Relaxed structures from a DFT study of the gas-phase oxidative addition Cu(acac) + HCl → CuH(acac)Cl; acac: acetylacetonate

They can include metastable forms and fragments. Learned potentials proposed many of the starting structures.

A free molecule (5 C, 1 Cl, 1 Cu, 8 H and 2 O atoms, triplet), relaxed in ωB97X-D3(BJ):
17
pbc="F F F"
Cu -1.009 -1.247 1.733
C -0.095 -1.354 -2.327
H 0.473 -2.297 -2.303
H -1.103 -1.589 -2.7
H 0.394 -0.645 -3.006
C -0.208 -0.818 -0.923
O -0.769 -1.609 -0.094
C 0.278 0.463 -0.616
H 0.739 1.041 -1.417
C 0.179 1.056 0.653
C 0.693 2.454 0.878
H 1.124 2.892 -0.031
H 1.453 2.429 1.674
H -0.135 3.084 1.236
O -0.333 0.503 1.683
Cl -2.195 -2.25 3.179
H 0.513 -2.111 2.381

The reactants' complex (5 C, 1 Cl, 1 Cu, 8 H and 2 O atoms, singlet), relaxed in ωB97X-D3(BJ):
17
pbc="F F F"
Cu -0.458 1.837 -1.547
C -1.781 -0.909 1.496
H -2.19 -0.194 2.228
H -2.636 -1.37 0.977
H -1.216 -1.688 2.026
C -0.943 -0.153 0.486
O -1.546 0.764 -0.152
C 0.414 -0.516 0.334
H 0.761 -1.331 0.97
C 1.384 0.035 -0.535
C 2.782 -0.547 -0.501
H 3.039 -0.914 -1.507
H 2.889 -1.365 0.225
H 3.496 0.255 -0.256
O 1.234 0.985 -1.368
Cl -2.434 2.98 -1.898
H -2.797 2.132 -0.978
